First-principles data

## bare Pt(111), ordered monolayer of the phosphonic acid C11H26NO3P (R-PO(OH)2 → RPO3H* + ½ H2, R = 11-aminoundecyl), 5 molecules per nm², 1 per cell
optB88-vdW on rev-vdW-DF2 geometries results
remark: not checked against measurements; includes a rearrangement of the surface
reaction energy per molecule (from the uncoated surface and the gas, negative if favourable): -2.28 eV